Simulation summary

Q: What does r²SCAN give for SrRhAlSi₂ (space group #119)?
A: The reflectivity at 450 nm is 50 %, the reflectivity at 550 nm is 47 %, the reflectivity at 633 nm is 48 % and the reflectivity at 650 nm is 48 %.

Task: estimate the r²SCAN result for VPdB (space group #63).
Answer: reflectivity at 450 nm 57 %, reflectivity at 550 nm 62 %, reflectivity at 633 nm 63 % and reflectivity at 650 nm 63 %

Q: What does r²SCAN give for Ti₄MnIr₃ (space group #139)?
A: The reflectivity at 450 nm is 58 %, the reflectivity at 550 nm is 60 %, the reflectivity at 633 nm is 56 % and the reflectivity at 650 nm is 55 %.

Q: What does r²SCAN give for Pt₃Al₅Si (space group #15)?
A: The reflectivity at 450 nm is 34 %, the reflectivity at 550 nm is 80 %, the reflectivity at 633 nm is 86 % and the reflectivity at 650 nm is 86 %.

Q: What does r²SCAN give for WMnRuGa (space group #216)?
A: The reflectivity at 450 nm is 60 %, the reflectivity at 550 nm is 65 %, the reflectivity at 633 nm is 59 % and the reflectivity at 650 nm is 59 %.

Q: What does r²SCAN give for SrNiIr₂Ga₄ (space group #166)?
A: The reflectivity at 450 nm is 47 %, the reflectivity at 550 nm is 53 %, the reflectivity at 633 nm is 62 % and the reflectivity at 650 nm is 61 %.

Q: What does r²SCAN give for La2Pd4CuSi3 (space group P-4m2)?
A: The reflectivity at 450 nm is 48 %, the reflectivity at 550 nm is 45 %, the reflectivity at 633 nm is 49 % and the reflectivity at 650 nm is 51 %.

Q: What does r²SCAN give for Nb₂Rh₅Pt₅ (space group #12)?
A: The reflectivity at 450 nm is 67 %, the reflectivity at 550 nm is 66 %, the reflectivity at 633 nm is 66 % and the reflectivity at 650 nm is 66 %.